Simulation summary

| Formula | Space group | Case | Theory | Result |
|---|---|---|---|---|
| MgCu4Sn | F-43m | -2% biaxial strain in the (001) plane | r2SCAN+rVV10 | V/N 14 Å3/atom |
| CaCuTeF | P4/nmm, No. 129 | under biaxial strain of -1.5% in the (001) plane | HSE06 | calculated bandgap energy 2.7 eV |